DFT results

1T-TiSe2 [P-3m1], +0.8% biaxial strain in the (0001) plane by DFT (LDA) => lowest optical phonon at the zone centre (negative if imaginary) 142.6 cm⁻¹
Bi2Te2S [R-3m] by MACE-MPA-0+D3(BJ) (machine-learned potential) => lowest optical phonon at the zone centre (negative if imaginary) 44.93 cm⁻¹
strontium hafnate (SrHfO3) [R3m] by DFT-PBE => lowest optical phonon at the zone centre (negative if imaginary) -30.26 cm⁻¹
monoclinic nickel tungstate, +3% uniaxial strain along [100], other dimensions held by DFT-PBEsol (remark: not the ground state) => lowest optical phonon at the zone centre (negative if imaginary) 93.02 cm⁻¹
TaC [F-43m], +6.75% shear strain between [001] and [110] by PET-MAD-S 1.6 (machine-learned potential) => lowest optical phonon at the zone centre (negative if imaginary) 627.8 cm⁻¹
ZrWPBr [Pmm2] by PET-OMAD-S (machine-learned potential) => lowest optical phonon at the zone centre (negative if imaginary) -36.85 cm⁻¹
1T-hafnium disulfide [P-3m1], +1.12% shear strain between [1-100] and [11-20] by PET-OMAD-S+D3(BJ) (machine-learned potential) => lowest optical phonon at the zone centre (negative if imaginary) 153.8 cm⁻¹
wurtzite aluminum nitride [P63mc], +1.6% biaxial strain in the (11-20) plane by PET-OMat-S (machine-learned potential) => lowest optical phonon at the zone centre (negative if imaginary) 233.0 cm⁻¹